Calculations on the (111) surface of Na2PtH6 (Fm-3m) (12.5 Å film) with PBEsol yield an ionisation energy of 5.74 eV. With MACE-MPA-0 (machine-learned potential), we obtain for a neutral gallium-site vacancy in orthorhombic GaAlPAs (Pmm2) (32 atoms per supercell, pure elements as reference) a defect formation enthalpy ΔHf of 3.05 eV.